Simulation summary

Formula; Case; Theory; Remark; Result
B–N bond cleavage in B(NH₂)(OH)–NHB(NH₂)₂ (cluster model of BN) by aqueous HF; 3 further explicit waters, etchant at 1 mol/L, associative path; DLPNO-CCSD(T)/CBS//B3LYP-D4 plus ωB97M-V/SMD solvation; "this method missed its lab check; in ωB97M-V/SMD it lies below a neighboring minimum, so is no barrier from that side"; "Gibbs energy of the second transition state relative to the separated reactants (H transfer, 25 °C) 14.1 kJ/mol; Gibbs energy of the third transition state relative to the separated reactants (H transfer, 25 °C) 14.9 kJ/mol"
solution-phase Si–Cl scission by HF (halogen-etched silicon model cluster SiH(SiH₃)₂–Cl, water as solvent); 3 further explicit waters, etchant at 1 mol/L, associative path; PBE0-D3(BJ)/SMD//B3LYP-D4; "this method missed its lab check; in ωB97M-V/SMD it lies below a neighboring minimum, so is no barrier from that side"; Gibbs energy of the second transition state relative to the separated reactants (H transfer, 25 °C) 4.8 kJ/mol
aqueous cleavage of the Hf-O bond of Hf(OH)3-OAl(OH)2(H2O) (a cluster model of doped or mixed HfO2) by F⁻; 3 further explicit waters, etchant at 1 mol/L, a path on which the metal first binds the new group; r2SCAN-D4/SMD//B3LYP-D4; "this method missed its lab check; includes the metal's uptake of water; the metal may hold too few waters; forms with a further bridge, which can be much lower, were left out"; Gibbs energy of the second transition state relative to the separated reactants (Hf-O breaks, 25 °C) -53.2 kJ/mol
oxidation of the Ge–Ge bond in the germanium cluster model Ge(OH)F₂–GeH₃ by peracetic acid in aqueous solution; 3 further explicit waters, etchant at 1 mol/L, multistep oxidation; ωB97M-V/SMD//B3LYP-D4; "this method missed its lab check; in ωB97M-V/SMD it lies below a neighboring minimum, so is no barrier from that side"; Gibbs energy of the second transition state relative to the separated reactants (H transfer, 25 °C) 35.9 kJ/mol
H₃PO₄/H₃O⁺ etching step on Si(OH)₂-O in the Si(OH)₂O(SiH₂O)₃ ring model of SiO₂, cleaving its Si-O bond in water; 3 further explicit waters, etchant at 1 mol/L, its parts already together, associative path; LC-ωPBE-D3(BJ)/SMD//B3LYP-D4; "this method missed its lab check; in ωB97M-V/SMD it lies below a neighboring minimum, so is no barrier from that side"; Gibbs energy of the second transition state relative to the separated reactants (H transfer, 25 °C) 53.4 kJ/mol
the aqueous cleavage of the Ge-Ge bond of GeH2(GeH3)-GeH3 (a cluster model of germanium) by HF2⁻; 4 further explicit waters, etchant at 1 mol/L, direct path with no adduct; PBE0-D3(BJ)/SMD//B3LYP-D4; "this method missed its lab check; the vibrations don't confirm a saddle"; Gibbs energy of the second transition state relative to the separated reactants (H transfer, 25 °C) 147.7 kJ/mol
aqueous Si-O scission with HF₂⁻ as the etching species (Si(OH)₂F-OSiH₃ cluster for SiO₂); 2 further explicit waters, etchant at 1 mol/L, associative path; r2SCAN-D4/SMD//B3LYP-D4; "this method missed its lab check; in ωB97M-V/SMD it lies below a neighboring minimum, so is no barrier from that side; the vibrations don't confirm a saddle"; Gibbs energy of the second transition state relative to the separated reactants (H transfer, 25 °C) 14.4 kJ/mol
the aqueous cleavage of the Si-O bond of SiF3-OSi(OH)3 (a cluster model of SiO2) by OH⁻; 2 further explicit waters, etchant at 1 mol/L, associative path; ωB97M-V/SMD//B3LYP-D4; "this method missed its lab check; in ωB97M-V/SMD it lies below a neighboring minimum, so is no barrier from that side"; Gibbs energy of the second transition state relative to the separated reactants (Si-O forms, 25 °C) -67.2 kJ/mol
the aqueous cleavage of the Si-O bond of SiF3-OSiH3 (a cluster model of SiO2) by H2F3⁻; 3 further explicit waters, etchant at 1 mol/L, associative path; r2SCAN-D4/SMD//B3LYP-D4; this method missed its lab check; "Gibbs energy of the second transition state relative to the separated reactants (Si-F forms and 4 H transfers, 25 °C) -1.0 kJ/mol; Gibbs energy of the third transition state relative to the separated reactants (Si-O breaks, 25 °C) -20.4 kJ/mol"
the aqueous cleavage of the Si-C bond of Si(CH3)(OH)2-CH3 (a cluster model of a low-k organosilicate) by water; 3 further explicit waters, in pure water, dissociative path; DLPNO-CCSD(T)/CBS//B3LYP-D4 plus ωB97M-V/SMD solvation; "this method missed its lab check; no saddle was found, so a constrained structure stands in for it"; Gibbs energy of the second transition state relative to the separated reactants (Si-O forms, 25 °C) 119.2 kJ/mol
aqueous-phase Si–N bond cleavage by H2O in the silicon nitride model cluster SiF₃-NHSiF₃; 3 further explicit waters, in pure water, associative path; PBE0-D3(BJ)/SMD//B3LYP-D4; "this method missed its lab check; in ωB97M-V/SMD it lies below a neighboring minimum, so is no barrier from that side"; Gibbs energy of the second transition state relative to the separated reactants (H transfer, 25 °C) -19.9 kJ/mol
Hf–O bond cleavage in Hf(OH)₃-OHf(OH)₃ (a cluster model of HfO₂) by H₃PO₄ in aqueous solution; 4 further explicit waters, etchant at 1 mol/L, a path on which the metal first binds the new group; ωB97M-V/C-PCM//B3LYP-D4; "this method missed its lab check; in ωB97M-V/SMD it lies below a neighboring minimum, so is no barrier from that side; includes the metal's uptake of water; the metal may hold too few waters; forms with a further bridge, which can be much lower, were left out"; Gibbs energy of the second transition state relative to the separated reactants (H transfer, 25 °C) -167.5 kJ/mol